DFT results

| crystal | space group | case | theory | remark | result | expt. |
|---|---|---|---|---|---|---|
| trigonal barium silicide | P-3m1 | - | DFT-PBE | - | near-Fermi-level density of states (DOS, window half-width ≈ 0.2 eV) 0.382 states/eV per atom | - |
| Al1 Ga1 O3 | R32 | neutral Ga vacancy defect (Vac<sub>Ga</sub>), 40-atom cell, from the pure elements | SevenNet-l3i5 (machine-learned potential) | - | formation energy E<sub>f</sub> 8.4 eV | - |
| Ir1 O4 Sn1 | Cmmm | - | SevenNet-l3i5 (machine-learned potential) | - | lowest ω<sub>opt</sub>(Γ) (< 0 if imaginary) 86.82 cm-1 | - |
| (110)-oriented zinc blende cuprous chloride surface | F-43m | 9.4 Å film | DFT-PBEsol | - | surface energy per unit area 0.0 J/m² | - |
| zirconium disilicide (ZrSi<sub>2</sub>) | Cmcm | - | rSCAN | - | near-Fermi-level density of states (DOS, window half-width ≈ 0.4 eV) 0.229 states/eV per atom | - |
| hafnium germanate (HfGeO<sub>4</sub>) | Cmmm | (100) facet, 13.2 Å film | HSE06@PBE | - | E<sub>vac</sub> − E<sub>CBM</sub> 6.4 eV | - |
| Al2 As3 Ga1 | Immm | - | MS2 | - | near-Fermi-level density of states (DOS, window half-width ≈ 0.4 eV) 0.407 states/eV per atom | - |
| distrontium nitride (Sr<sub>2</sub>N) | R-3m | (11-20) facet, 3.8 Å film | DFT-PBEsol | - | work function Φ 1.9 eV | - |
| InAlPSb | R3m | (11-20) surface, 6.3 Å film | SevenNet-l3i5 (machine-learned potential) | - | surface energy per unit area 0.4 J/m² | - |
| AlTaO4 | C2/m | - | DFT-r2SCAN | - | calculated width of the largest electronic gap close to E<sub>F</sub> 4.605 eV; calculated gap between the highest occupied and lowest unoccupied levels 4.605 eV | - |
| (100)-oriented Pb1 Se1 Sn1 Te1 surface | P4/nmm | 8.8 Å film | DFT-HSE06 | - | E<sub>vac</sub> − E<sub>CBM</sub> 3.7 eV | - |
| CdHg3Te4 | Pmm2 | Al substituting for Hg (site 1 of 4), 1 in 12 | DFT-PBEsol | doubtful | substitution energy -0.2 eV | - |
| Ga1 In1 Se1 Te1 | R3m | two-dimensional (2D) nanosheet, 1 layer | PBE+D3 | doubtful | E<sub>vac</sub> − E<sub>CBM</sub> 4.4 eV | - |
| (010)-oriented Ge1 Se1 Sn1 Te1 surface | Cm | 10.4 Å film | DFT-HSE06 | - | E<sub>vac</sub> − E<sub>CBM</sub> 3.9 eV | - |
| pyrite-type PdS2 | Pa-3 | - | DFT-r2SCAN | - | mass per unit volume 5.447 g/cm³; mean nearest-neighbour distance 2.188 Å; a-axis lattice constant 5.925 Å; average distance between S and its 4 nearest neighbours 2.394 Å | PdS2 (Pbca): density 4.75 g/cm³ |
| Pd | - | (001) film, about 10 Å thick, with Co for the outermost Pd | DFT (LDA) | - | magnetization M 1.0 μB per atom | - |
| (110)-oriented Hg1 Sn1 Ti2 surface | Pmmm | 4.8 Å film | revPBE | - | near-Fermi-level density of states (DOS, window half-width ≈ 0.2 eV) 1.247 states/eV per atom | - |
| (100)-oriented ordered Sn<sub>0.5</sub>Si<sub>0.5</sub>O<sub>2</sub> surface | Pmn2<sub>1</sub> | 8.9 Å film | PBE0@PBE | - | E<sub>vac</sub> − E<sub>CBM</sub> 5.2 eV | - |
| CdP2 | Pna21 | Ge substituting for P (site 2 of 2), 1 in 16 | DFT-PBEsol | - | calculated width of the largest electronic gap close to E<sub>F</sub> 0.950 eV; calculated gap between the highest occupied and lowest unoccupied levels 0.000 eV | undoped CdP2 (phase not stated): band gap 2.02 eV |
| CdI2-type hafnium disulphide | - | substitutional Sc on the Hf site (Sc<sub>Hf</sub>), under +3% of biaxial strain in the (0001) plane, 1 in 9 | DFT (LDA) | doubtful: the moment doesn't fit the electron count, so bands are partly filled on this k-mesh | total magnetic moment per cell 0.607 μ_B; maximum local spin moment 0.023 μ_B | - |
| orthorhombic nickel monogermanide | Pnma | - | DFT-PBE | - | near-Fermi-level density of states (DOS, window half-width ≈ 0.4 eV) 0.342 states/eV per atom | - |
| Sb2Se3 | Pnma | sheet, 2 layers | PBE+D3(BJ) | - | mean nearest-neighbour distance 2.677 Å; thickness t measured between outermost atomic centres 11.23 Å; avg. interlayer spacing 5.964 Å | - |
| Ta2VO6 | P42/mnm | neutral V-on-Ta antisite, 36-atom cell | DFT-PBE | - | average outward relaxation of the first-neighbor shell around the defect 0.031 Å; maximum change in position of a host atom 0.143 Å | - |
| vanadium(II) oxide (VO) | I4/mmm | substitutional Ti on the vanadium site (Ti<sub>V</sub>), 1 in 16 | DFT-PBE | - | a-axis lattice constant 3.038 Å; cell parameter along the c axis 4.260 Å; ⟨d⟩ from the doped site to its 6 NNs 2.180 Å; lattice volume change on a per-atom basis 0.422 % | - |
| Hf1 Pt1 S4 | C2/m | two-dimensional (2D) nanosheet, 2 layers | rev-vdW-DF2 | - | calculated E<sub>g</sub> (direct) 1.159 eV | - |
| NbWMo | Fmm2 | (010) surface, 6.8 Å film | DFT-PBE | - | work function Φ 4.9 eV | - |
| scandium(III) oxide (Sc<sub>2</sub>O<sub>3</sub>) | P-3m1 | (0001) facet, 5.5 Å film | DFT-PBE | doubtful: it includes the strain energy of another functional's geometry | surface energy per unit area 0.3 J/m² | - |
| (11-20)-oriented Mg1 S2 surface | R-3m | 21.9 Å film | DFT (LDA) | - | calculated E<sub>g</sub> (direct) 1.027 eV | - |
| Mo1 W6 | C2/m | neutral W vacancy defect (Vac<sub>W</sub>) (next to 1 Mo and 7 W), 28-atom cell | DFT-r2SCAN | - | average outward relaxation of the first-neighbor shell around the defect -0.023 Å; maximum change in position of a host atom 0.035 Å | - |
| Co3Pd | Imm2 | (100) surface, 5.1 Å film | DFT-PBE | - | near-Fermi-level density of states (DOS, window half-width ≈ 0.2 eV) 1.214 states/eV per atom; spin polarisation in the vicinity of the Fermi level -74.19 %; maximum local spin moment 1.970 μ_B | - |
| Ge1 Pd1 Pt7 Si7 | Pm | neutral Pt vacancy defect (Vac<sub>Pt</sub>) (site 1 of 7), 32-atom cell, from the pure elements | PET-OMAD-S (machine-learned potential) | - | formation energy E<sub>f</sub> 2.2 eV | - |
| (11-20)-oriented Cd1 Hg1 S1 Se1 surface | R3m | 4.3 Å film | DFT-r2SCAN | - | mean nearest-neighbour distance 2.508 Å; slab thickness between the outermost nuclei 2.755 Å; minimum atomic pair distance r<sub>min</sub> 2.470 Å | - |